We ran r2SCAN on vacant O site near the boundary between non-crystalline SiO₂ and non-crystalline InGaZnO₄ (5.9 Å into the amorphous SiO2 from interface 2, total charge 0, reaction: Si-Si + a free H atom → Si• + H-Si, or a bridge of H) (remark: one path at one site in one model; the start is hardly a minimum; not checked against measurements) and found that its energy of the initial state relative to the neutral site alone and a free H atom is -0.08 eV.